Crystal & Symmetry & System & Functional & Distance from the V atom to its nearest neighbour, Se (charge +1) [Å] & Displacement of the V atom from the lattice site (charge +1) [Å] & Distance from the V atom to its nearest neighbour, Se (charge 0) [Å] & Displacement of the V atom from the lattice site (charge 0) [Å] & Distance from the V atom to its nearest neighbour, Se (charge -1) [Å] & Displacement of the V atom from the lattice site (charge -1) [Å] \\
\hline
cristobalite-like germanium(IV) selenide & No. 122 & vanadium on the Ge site & r2SCAN+rVV10 & 2.29 & 0.03 & 2.33 & 0.02 & 2.40 & 0.01 \\